At the r²SCAN+rVV10 level, N2H4 on bare TiN(111) (Ti termination) (adsorbed without dissociation, 1.08/nm²) (remark: the slab's magnetism is unchecked; the slab's magnetism is probably much exaggerated; at best metastable, as a reacted form is lower in r2SCAN+rVV10) shows a net Bader charge on the adsorbate of -0.20 e, a work function change on adsorption of -1.08 eV and a magnitude of the adsorbate's Hirshfeld spin moment of 0.04 μB.
According to rev-vdW-DF2, OH_ad on the rhodium (111) facet already bearing Cp ligands at a surface density of 1.9 nm⁻² (supercell area of 1.57 nm²) has a net Bader charge on the adsorbate of -0.48 e, a work function change on adsorption of 0.00 eV and a highest harmonic wavenumber of the adsorbate of 3529 cm-1.
According to r²SCAN+rVV10, O2 adsorbed on β-Si3N4(10-10) with 4.5 NH2 and 4.5 NH per nm² (coverage 0.76 per nm², intact) (remark: at best metastable, as a reacted form is lower in r2SCAN+rVV10) has a net Bader charge on the adsorbate of -0.02 e, a vacuum level shift on adsorption of 0.00 eV and a magnitude of the adsorbate's Hirshfeld spin moment of 1.97 μB.
At the rev-vdW-DF2 level, CH3OH on Ru(0001) with 5.9 preadsorbed C2H5 per nm² (supercell area of 1.02 nm²) shows a net Bader charge on the adsorbate of -0.02 e, a work function change on adsorption of 0.00 eV and a highest harmonic wavenumber of the adsorbate of 3598 cm-1.